First-principles data

lanthanum yttrium sulfide La<sub>3</sub>YS<sub>6</sub> (P3m1) by r²SCAN → static relative permittivity 19
Mg<sub>2</sub>Ga intermetallic (P4/nmm), keeping the Mg<sub>2</sub>Si lattice by HSE12s → calculated E<sub>gap</sub> 0.0 eV
MgGa<sub>2</sub>Al<sub>2</sub> intermetallic (I4/mmm) by GGA-PBEsol (remark: without LO-TO splitting) → maximum zone-center phonon frequency (no LO-TO splitting) 303 cm-1
InGaAl4Te6 (#8) by r²SCAN+D3(BJ) → reciprocal of the direction-averaged inverse hole effective mass 0.495 m_0, highest Γ-point phonon frequency of the simulation cell 423.5 cm-1, mixing energy relative to GaAl<sub>2</sub>Te<sub>3</sub> and InAl<sub>2</sub>Te<sub>3</sub> in the C2/m structure 3.019 meV per atom
Ta<sub>2</sub>Nb<sub>2</sub>AsN<sub>3</sub> (Pmm2), biaxial ε<sub>∥</sub> = +1.6%, (001) plane by r²SCAN (remark: without LO-TO splitting) → maximum zone-center phonon frequency (no LO-TO splitting) 542 cm-1
Pd<sub>2</sub>In<sub>3</sub> intermetallic (P-3m1), uniaxial strain ε = +1.2% along [0001] by r²SCAN (remark: doubtful) → strain-induced change in total energy 1.043 meV per atom
potassium lithium thorium oxide K<sub>2</sub>Li<sub>2</sub>ThO<sub>4</sub> (C2/m), biaxial ε<sub>∥</sub> = -2.25%, (001) plane by LDA+SOC → calculated E<sub>gap</sub> 3.0 eV
MnSn intermetallic (P2<sub>1</sub>3), keeping the MnGe lattice by HISS → calculated E<sub>gap</sub> 0.0 eV